Computed values

FLaO3Si (P-62c), T/K = 300 by r²SCAN => intragrain lattice thermal conductivity along a for a grain size of 100 nm 1.6 W/m·K, κ_L ∥ b (within one 100 nm grain) 1.6 W/m·K, lattice thermal conductivity along the c axis within a single 100 nm grain 1.7 W/m·K
MgHgSe2 (P21/m), at 300 K by r²SCAN+rVV10 => intragrain lattice thermal conductivity along a for a grain size of 100 nm 1.6 W/m·K, κ_L ∥ b (within one 100 nm grain) 1.1 W/m·K, lattice thermal conductivity along the c axis within a single 100 nm grain 1.4 W/m·K
GaTe (R-3m), T/K = 300 by r²SCAN+rVV10 => intragrain lattice thermal conductivity along a for a grain size of 100 nm 7.1 W/m·K, κ_L ∥ b (within one 100 nm grain) 7.1 W/m·K, lattice thermal conductivity along the c axis within a single 100 nm grain 0.68 W/m·K
Mg2S4Sn (Pnma), T/K = 600 by r²SCAN => intragrain lattice thermal conductivity along a for a grain size of 100 nm 0.93 W/m·K, κ_L ∥ b (within one 100 nm grain) 1.3 W/m·K, lattice thermal conductivity along the c axis within a single 100 nm grain 1.4 W/m·K
AlBMg2O5 (Pbam), T/K = 300 by r²SCAN => intragrain lattice thermal conductivity along a for a grain size of 100 nm 11 W/m·K, κ_L ∥ b (within one 100 nm grain) 8.1 W/m·K, lattice thermal conductivity along the c axis within a single 100 nm grain 22 W/m·K
CsAs4O6I (P6/mmm), at 300 K by r²SCAN+rVV10 => intragrain lattice thermal conductivity along a for a grain size of 100 nm 6.4 W/m·K, κ_L ∥ b (within one 100 nm grain) 6.4 W/m·K, lattice thermal conductivity along the c axis within a single 100 nm grain 0.81 W/m·K
LaMg2N4V (Pmn2_1), T/K = 300 by r²SCAN => intragrain lattice thermal conductivity along a for a grain size of 100 nm 5.6 W/m·K, κ_L ∥ b (within one 100 nm grain) 2.9 W/m·K, lattice thermal conductivity along the c axis within a single 100 nm grain 4.4 W/m·K
Ca3Ga2P4 (C2/c), at 600 K by r²SCAN => intragrain lattice thermal conductivity along a for a grain size of 100 nm 0.91 W/m·K, κ_L ∥ b (within one 100 nm grain) 1.0 W/m·K, lattice thermal conductivity along the c axis within a single 100 nm grain 0.90 W/m·K
Ba3Fe2O9Rh (P6_3mc), T/K = 300 by r²SCAN+U => intragrain lattice thermal conductivity along a for a grain size of 100 nm 2.5 W/m·K, κ_L ∥ b (within one 100 nm grain) 2.5 W/m·K, lattice thermal conductivity along the c axis within a single 100 nm grain 2.0 W/m·K
LiNbO3-type FeO3Sc, T/K = 300 by r²SCAN+U => intragrain lattice thermal conductivity along a for a grain size of 100 nm 7.7 W/m·K, κ_L ∥ b (within one 100 nm grain) 7.7 W/m·K, lattice thermal conductivity along the c axis within a single 100 nm grain 7.4 W/m·K
MnVF4 (Cmmm), at 300 K by r²SCAN+U => intragrain lattice thermal conductivity along a for a grain size of 100 nm 5.5 W/m·K, κ_L ∥ b (within one 100 nm grain) 6.0 W/m·K, lattice thermal conductivity along the c axis within a single 100 nm grain 11 W/m·K
CrIn2O6Sc (R3), T/K = 600 by r²SCAN+U => intragrain lattice thermal conductivity along a for a grain size of 100 nm 3.7 W/m·K, κ_L ∥ b (within one 100 nm grain) 3.7 W/m·K, lattice thermal conductivity along the c axis within a single 100 nm grain 3.8 W/m·K